First-principles data

CaMg₅Y₄ [P4/mmm]
functional: DFT-PBEsol
density of states within about 0.2 eV of the Fermi level: 1.091 states/eV per atom
shear modulus (Hill average): 21.24 GPa
Young's modulus (Hill average): 54.01 GPa
elastic constant C11: 52.44 GPa
elastic constant C12: 32.70 GPa
elastic constant C13: 33.39 GPa

RhPt₃Pd₃ [R3̄], (101̄1) slab, slab thickness = 11.4 Å
functional: DFT-HSE06
density of states within about 0.2 eV of the Fermi level: 1.044 states/eV per atom

Sc2SiS [R-3m]
functional: r2SCAN+rVV10
density of states within about 0.2 eV of the Fermi level: 0.273 states/eV per atom
mean Fermi velocity: 4.832 10⁵ m/s

Zn₂In₃, slab model of the (100) surface, ≈11 Å thick, In → Ga substitution at the outermost In sites
functional: optB86b-vdW
remark: doubtful
density of states within about 0.2 eV of the Fermi level: 0.466 states/eV per atom

TiMo₃, slab model of the (010) surface, film thickness ~9 Å, {110}-oriented with respect to the parent cubic axes, Nb in place of the outermost Ti
functional: DFT-HSE06
density of states within about 0.2 eV of the Fermi level: 0.600 states/eV per atom

MgCu₅ [C2/m], (100) slab, slab thickness = 11.6 Å
functional: WC
density of states within about 0.2 eV of the Fermi level: 0.352 states/eV per atom

BaMoSbO₆ [P312], (112̄0) slab, slab thickness = 8.1 Å
functional: DFT-HSE06
density of states within about 0.2 eV of the Fermi level: 0.192 states/eV per atom

SrPt₂Ge [P6₃/mmc], (101̄0) slab, slab thickness = 11.3 Å
functional: DFT-PBEsol
density of states within about 0.2 eV of the Fermi level: 0.490 states/eV per atom

L12 AgCu₃ [Pm3̄m], (111) slab, slab thickness = 4.3 Å
functional: DFT-PBEsol
density of states within about 0.2 eV of the Fermi level: 0.296 states/eV per atom

Ti₃Ni [Cmcm], (001) slab, slab thickness = 8.2 Å
functional: DFT-HSE06
density of states within about 0.2 eV of the Fermi level: 0.898 states/eV per atom

Ca₃Ir₄Sn₄ [I4̄3m], (100) slab, slab thickness = 8.0 Å
functional: DFT-r2SCAN
density of states within about 0.2 eV of the Fermi level: 0.689 states/eV per atom

MgAgBi [P4/nmm], (001) surface, 13.7 Å film
functional: DFT-PBEsol
density of states within about 0.2 eV of the Fermi level: 0.220 states/eV per atom

Ti₄GaAlN₂ [P6̄m2], (112̄0) slab, slab thickness = 7.4 Å
functional: DFT-PBEsol
density of states within about 0.2 eV of the Fermi level: 0.623 states/eV per atom

Ta₂AlC MAX phase
functional: HSEsol+SOC
density of states within about 0.2 eV of the Fermi level: 0.305 states/eV per atom

AlP3, (10-11) film, about 10 Å thick, with Ge for the outermost Al
functional: DFT-PBEsol
density of states within about 0.2 eV of the Fermi level: 0.275 states/eV per atom

CaCo₂Si₂, slab model of the (100) surface, ≈10 Å thick, Co → Ni substitution at the outermost Co sites
functional: DFT-PBEsol
density of states within about 0.2 eV of the Fermi level: 0.618 states/eV per atom